orthorhombic La1 Pt4 Si1 in Cmmm, no. 65 by r²SCAN -> spectral reflectance at 589 nm 59.93 %, refractive index at 589 nm 2.629, k at 589 nm 3.616, refractive index at 193 nm 1.710, k at 193 nm 1.653
AsOFCl2 in P21/c, at 4 GPa by r²SCAN+D3(BJ) -> volume 18.1 Å^3/atom
hexagonal Mn3 Sn1 in P6_3/mmc, no. 194 by PBEsol+DMFT -> largest screened d-shell local moment in the paramagnetic phase 2.043 μ_B, largest instantaneous d-electron local moment 2.700 μ_B
ReW3S4Se4 in Imm2 by r²SCAN+D3(BJ) -> volume 19.3 Å^3/atom